{"formula": "MgZnS2", "sg": "P3m1", "xc": "PBEsol+D3", "remark": "doubtful: it includes the strain energy of another functional's geometry", "E_f [eV/atom]": -1.16}
{"formula": "AgInS2O8", "sg": "C2/m, no. 12", "xc": "DFT (r2SCAN)", "E_f [eV/atom]": -1.46}
{"formula": "V2RuSi2", "sg": "P4/mbm, no. 127", "xc": "DFT (PBEsol)", "E_f [eV/atom]": -0.49}
{"formula": "Zn3As2O6", "sg": "P21/c", "xc": "SevenNet-0+D3(BJ) (machine-learned potential)", "E_f [eV/atom]": -1.38}
{"formula": "SrNiCuSi", "sg": "P-6m2", "xc": "PET-OMat-S (machine-learned potential)", "E_f [eV/atom]": -0.39}
{"formula": "ordered HgS0.75Se0.25", "sg": "Pmn2_1, no. 31", "xc": "r2SCAN+D3(BJ)", "remark": "doubtful: it includes the strain energy of another functional's geometry", "E_f [eV/atom]": -0.23}
{"formula": "La5TlSe4", "sg": "I4/m, no. 87", "xc": "DFT (PBEsol)", "E_f [eV/atom]": -1.69}
{"formula": "Fe4Pt2Pd2Ni", "sg": "C2/m, no. 12", "xc": "hybrid DFT (HSE06)", "remark": "doubtful: it includes the strain energy of another functional's geometry", "E_f [eV/atom]": -0.36}